Calculated properties

| formula | symmetry | system | functional | remark | valence band maximum below the vacuum level [eV] |
|---|---|---|---|---|---|
| tetragonal GaAl$_2$P$_2$Sb | I$\bar{4}$m2, #119 | (100) slab, 8.0 Å thick | WC | - | 4.87 |
| Ta2WMoO11 | R3m | sheet, 2 layers | DFT-HSE06 | doubtful | 10.07 |
| monoclinic Hg$_2$Zn$_3$S$_4$Se | Cm, #8 | (010) slab, 3.9 Å thick | DFT-r2SCAN | - | 6.06 |
| PdCo2Ta4Se12 | - | neutral Se vacancy (site 6 of 6) in a sheet, 38-atom cell | TM | - | 5.19 |
| monoclinic Hg$_4$TeSO$_8$ | P2, #3 | atomically thin sheet, layer number N = 1 | HSE06@PBE | - | 7.97 |
| orthorhombic SrMg$_2$O$_3$ | Immm, #71 | (010) slab, 6.2 Å thick | DFT-PBEsol | - | 3.98 |
| tetragonal MgAg$_2$GeSe$_4$ | I$\bar{4}$, #82 | (100) slab, 5.9 Å thick | DFT-HSE06 | - | 6.11 |
| InAuZrTe3 | P21/m | (010) surface, 4.1 Å film | DFT-HSE06 | - | 5.75 |
| monoclinic InAl$_4$As$_3$Sb$_2$ | Cm, #8 | (010) slab, 6.3 Å thick | BLYP+D3 | - | 4.79 |
| Cs2InCrI6 | Fm-3m | (110) surface, 12.5 Å film | HISS | not the ground state | 6.14 |
| triclinic RbSnCl$_2$I | P$\bar{1}$, #2 | (110) slab, 18.4 Å thick | DFT-PBEsol | - | 5.93 |
| monoclinic K$_2$CaSn$_2$S$_4$ | C2/m, #12 | (100) slab, 13.0 Å thick | r²SCAN+D3(BJ) | - | 4.28 |